a-SiO$_{2}$ (4.1 OH/nm²), reaction O-H* + Ru(EtCp)2 → O-Ru(EtCp)* + EtCpH (Ru(EtCp)2 = bis(ethylcyclopentadienyl)ruthenium) at a full inhibitor layer of butanoic acid (bound by nPrCOOH + OH* → C4H7O2* + H2O; 3.4 per nm²), less one molecule per cell,, 1.45 nm² periodic slab, gas held at 10 Pa
functional: transition-state theory on optB88-vdW//r2SCAN+rVV10
remark: not checked against measurements; an unconfirmed saddle; one patch of a glass that a learned potential made; the slab has a lower form; with estimated vibrations
Arrhenius activation energy at 250 °C, relative to the adsorbed state: 1.75 eV
log10 of the rate constant from the adsorbed state in s⁻¹ at 250 °C: -5.8
log10 of the reverse rate constant in s⁻¹ at 250 °C: 6.0
lg of the reactive collision probability at the surface at 250 °C: -15.5

amorphous Si$_{3}$N$_{4}$ surface with 4.3 NH$_{2}$ nm⁻² and 4.3 NH nm⁻², reaction [C4H10N]H* + HfCp(NMe2)3 → [C4H10N]Hf(C5H5)(NMe2)2* + HNMe2 (HfCp(NMe2)3 = (cyclopentadienyl)tris(dimethylamido)hafnium) at a full inhibitor layer of butylamine (bound by BuNH2 → C4H11N*; 1.7 per nm²), 1.16 nm² periodic slab, gas held at 10 Pa
functional: transition-state theory on ωB97M-V//r2SCAN+rVV10
remark: not checked against measurements; an unconfirmed saddle; its edge-sharing tetrahedra may be unusually reactive; one patch of a glass that a learned potential made; other bonds change too; the slab has a lower form; with estimated vibrations
Arrhenius activation energy at 250 °C, relative to the adsorbed state: 1.02 eV
log10 of the rate constant from the adsorbed state in s⁻¹ at 250 °C: 2.1
lg of the reactive collision probability at the surface at 250 °C: -6.1